We ran HSEsol on the (10-10) surface of Ti6CuGa2 in P-62m (6.3 Å film) and found that its work function φ is 4.1 eV.

We ran r²SCAN+D3(BJ) on a C-for-S substitution ($\mathrm{C_{S}}$) in gallium monosulfide in R$\bar{3}$m (1 in 14) and found that its unit cell dimension a is 3.575 Å, its unit-cell edge length c is 22.87 Å and its per-atom volume change ΔV/V$_0$ is -2.057 %.

When a Si-for-As substitution ($\mathrm{Si_{As}}$) in Ca$_2$ZnNAs in P4/mmm (1 in 6) is calculated with WC (remark: doubtful: it includes the strain energy of another functional's geometry), the substitution energy E$_{sub}$ is 2.1 eV.

When a sheet of BaSbSe2F in P21/c (1 layer) is calculated with HSE06+D3, the electron effective mass m* is 0.27 m_e.

When Mn$_2$Fe$_4$GeGa in Amm2 is calculated with MS-PBEl (remark: doubtful: it includes the strain energy of another functional's geometry), the E$_{mix}$ (ref. Mn$_6$GeGa and Fe$_6$GeGa, both Amm2) is 2.146 meV atom⁻¹.

We ran r²SCAN+D3(BJ)+SOC on a Sb-for-Si substitution ($\mathrm{Sb_{Si}}$) (next to 3 Hf and 6 Pt) in Hf$_3$Pt$_4$Si$_4$ in C2/m (1 in 12) and found that its average DOS within approximately ±0.4 eV of the Fermi level is 0.315 states/eV per atom.

When La3CoBi in R-3m is calculated with DFT-r2SCAN, the average DOS within approximately ±0.4 eV of the Fermi level is 0.878 states/eV per atom.

We ran r²SCAN+SOC on HfPd$_2$Au in P4/mmm (remark: doubtful: it includes the strain energy of another functional's geometry) and found that its ΔE$_f$ is -0.7 eV per atom.

When Sc$_4$Pt$_2$PdAg in R$\bar{3}$m is calculated with HISS, the average DOS within approximately ±0.4 eV of the Fermi level is 0.462 states/eV per atom.

When the (110) surface of La4YSe5 in I4/mmm (11.9 Å film) is calculated with DFT-HSE06 (remark: doubtful: it includes the strain energy of another functional's geometry), the surface energy per unit area is 0.5 J/m².

When a (111)-oriented Mg$_6$In$_2$N surface in Fm$\bar{3}$m (20.4 Å film) is calculated with HSEsol, the work function φ is 3.9 eV.

When an As-for-S substitution ($\mathrm{As_{S}}$) (next to 3 Re) in TaRe$_3$S$_4$Te$_4$ in R3m (1 in 16) is calculated with DFT-PBEsol, the substitution energy E$_{sub}$ is 1.2 eV.